First-principles data

At the LAK on r2SCAN geometries level, an O atom (bonded to 2 Ga and 1 Zn; 2.89 Å from the defect) at interstitial H (charge +1; as a hydroxyl; nearest metals Ga at 2.5 Å, Zn at 2.6 Å, Ga at 3.2 Å, Zn at 3.3 Å and Ga at 3.3 Å) in non-crystalline Ga-Zn oxide of metal composition Ga:Zn = 2:1 (remark: such values missed their lab check; a learned potential made the glass; includes a lasting rearrangement of the glass; the sign means little, as η is near 1) shows a ¹⁷O C_Q of 4.52 MHz.
At the HSE06 on r2SCAN geometries level, an O atom (bonded to 3 Ga at 1.89 to 2.05 Å) in non-crystalline In-Ga oxide of metal composition In:Ga = 1:2 (pristine, quenched model 3) (remark: such values missed their lab check; a learned potential made the glass) shows a ¹⁷O C_Q of 6.19 MHz.
At the LAK on r2SCAN geometries level, an O atom (bonded to 1 Ga and 2 Zn; 1.83 Å from the defect) at interstitial H (charge +1; as a hydroxyl; nearest metals Zn at 2.4 Å, Ga at 2.5 Å, Zn at 2.6 Å, Ga at 2.6 Å and Zn at 2.8 Å) in non-crystalline Ga-Zn oxide of metal composition Ga:Zn = 1:5 (remark: such values missed their lab check; a learned potential made the glass) shows a ¹⁷O C_Q of 3.38 MHz.
At the DFT (r2SCAN) level, an O atom (bonded to 2 In and 1 Ga; 2.75 Å from the defect) at an O vacancy (charge 0; the missing O was bonded to 3 Ga; nearest metals Ga at 1.2 Å, Ga at 1.7 Å, Ga at 3.0 Å, Zn at 3.1 Å and Ga at 3.5 Å) in amorphous InGaZnO_x (In/Ga/Zn molar ratio 1/4/1) (remark: such values missed their lab check; a learned potential made the glass) shows a ¹⁷O C_Q of 5.62 MHz and a quadrupole asymmetry parameter η of 0.32.
At the LAK on r2SCAN geometries level, an O atom (bonded to 2 In, 1 Ga and 1 Zn; 2.90 Å from the defect) at interstitial H (charge -1; as H on metal; nearest metals In at 1.8 Å, Ga at 1.9 Å, In at 2.5 Å, Zn at 2.6 Å and In at 3.2 Å) in amorphous InGaZnO_x (In/Ga/Zn molar ratio 2/3/1) (remark: such values missed their lab check; a learned potential made the glass; usually not the lowest form at this charge; the sign means little, as η is near 1) shows a ¹⁷O C_Q of 2.69 MHz.
According to LAK on r2SCAN geometries, an O atom (bonded to 2 In and 1 Zn; 2.81 Å from the defect) at an O vacancy (charge 0; the missing O was bonded to 3 In; nearest metals In at 1.8 Å, In at 1.9 Å, In at 2.2 Å, Zn at 3.4 Å and Zn at 3.5 Å) in non-crystalline In-Zn oxide of metal composition In:Zn = 5:1 (remark: such values missed their lab check; a learned potential made the glass; it may ionize in a larger cell; includes a lasting rearrangement of the glass) has a ¹⁷O C_Q of 3.93 MHz.
At the DFT (r2SCAN) level, an O atom (bonded to 2 Ga and 2 Zn at 1.84 to 2.11 Å) in amorphous Ga-Zn oxide (Ga:Zn = 1:2) (defect-free, quenched sample 5) (remark: such values missed their lab check; a learned potential made the glass) shows a ¹⁷O C_Q of 1.99 MHz and a quadrupole asymmetry parameter η of 0.83.
At the LAK on r2SCAN geometries level, an O atom (bonded to 4 Zn; 2.61 Å from the defect) at an O vacancy with one H 4.0 Å away (charge -1; as H on metal; the missing O was bonded to 2 In and 1 Ga; the metals nearest to the vacant site are Zn at 1.7 Å, In at 2.0 Å, In at 2.5 Å, Zn at 3.0 Å and Ga at 3.5 Å) in amorphous InGaZnO4 (cooled at 270 K/ps) (remark: such values missed their lab check; a learned potential made the glass; it may ionize in a larger cell; metals trap two of the electrons, and in HSE06 such forms are almost never as stable as charge +1) shows a ¹⁷O C_Q of -2.65 MHz.
At the DFT (r2SCAN) level, an O atom (bonded to 1 In and 2 Ga; 2.62 Å from the defect) at interstitial H (charge -1; as H on metal; nearest metals Ga at 1.6 Å, Ga at 2.9 Å, In at 3.4 Å, In at 3.4 Å and Ga at 3.5 Å) in amorphous In-Ga oxide (In:Ga = 1:5) (remark: such values missed their lab check; a learned potential made the glass; usually not the lowest form at this charge) shows a ¹⁷O C_Q of 6.21 MHz and a quadrupole asymmetry parameter η of 0.48.
According to HSE06 on r2SCAN geometries, an O atom (bonded to 1 In and 3 Zn at 1.96 to 2.35 Å) in non-crystalline In-Zn oxide of metal composition In:Zn = 1:5 (pristine, quenched model 6) (remark: such values missed their lab check; a learned potential made the glass) has a ¹⁷O C_Q of -1.68 MHz.
At the HSE06 on r2SCAN geometries level, an O atom (bonded to 3 In at 2.08 to 2.14 Å) in amorphous In-Ga-Zn oxide (In:Ga:Zn = 4:1:1) (defect-free, quenched sample 5) (remark: such values missed their lab check; a learned potential made the glass) shows a ¹⁷O C_Q of 4.48 MHz.
According to HSE06 on r2SCAN geometries, an O atom (bonded to 1 Ga and 2 Zn; to 1 In, 1 Ga and 2 Zn without the defect; 3.08 Å from the defect) at an O vacancy (charge 0; the missing O was bonded to 1 In, 1 Ga and 1 Zn; nearest metals Ga at 1.7 Å, In at 1.8 Å, Zn at 1.9 Å, Ga at 3.7 Å and In at 4.0 Å) in amorphous In-Ga-Zn oxide (In:Ga:Zn = 1:2:1) (remark: such values missed their lab check; a learned potential made the glass) has a ¹⁷O C_Q of 5.19 MHz.
According to HSE06 on r2SCAN geometries, an O atom (bonded to 3 In and 1 Ga at 2.02 to 2.22 Å) in non-crystalline In-Ga oxide of metal composition In:Ga = 3:1 (pristine, quenched model 7) (remark: such values missed their lab check; a learned potential made the glass) has a ¹⁷O C_Q of 3.42 MHz.
According to HSE06 on r2SCAN geometries, an O atom (bonded to 2 Ga and 1 Zn; 3.83 Å from the defect) at interstitial H (charge -1; as H on metal; nearest metals Zn at 1.6 Å, Zn at 1.8 Å, Ga at 3.1 Å, Ga at 3.1 Å and Zn at 3.3 Å) in non-crystalline Ga-Zn oxide of metal composition Ga:Zn = 1:1 (remark: such values missed their lab check; a learned potential made the glass; usually not the lowest form at this charge) has a ¹⁷O C_Q of 5.50 MHz.
According to DFT (r2SCAN), an O atom (bonded to 2 In and 2 Zn; to 3 In and 2 Zn without the defect; 2.83 Å from the defect) at an O vacancy with one H 2.8 Å away (charge -1; as H on metal; the missing O was bonded to 3 In; the metals nearest to the vacant site are In at 1.4 Å, Zn at 2.0 Å, Zn at 2.4 Å, In at 2.5 Å and Zn at 3.2 Å) in non-crystalline In-Zn oxide of metal composition In:Zn = 2:1 (remark: such values missed their lab check; a learned potential made the glass; the structure isn't a minimum in HSE06; it may ionize in a larger cell; metals trap two of the electrons, and in HSE06 such forms are almost never as stable as charge +1) has a ¹⁷O C_Q of 5.01 MHz and a quadrupole asymmetry parameter η of 0.47.
At the HSE06 on r2SCAN geometries level, an O atom (bonded to 2 In and 2 Zn; 3.07 Å from the defect) at an O vacancy (charge 0; the missing O was bonded to 1 Ga and 3 Zn; nearest metals Ga at 1.6 Å, Zn at 1.7 Å, Zn at 1.9 Å, Zn at 2.4 Å and Zn at 3.4 Å) in amorphous InGaZnO_x (In/Ga/Zn molar ratio 2/1/3) (remark: such values missed their lab check; a learned potential made the glass) shows a ¹⁷O C_Q of 2.63 MHz.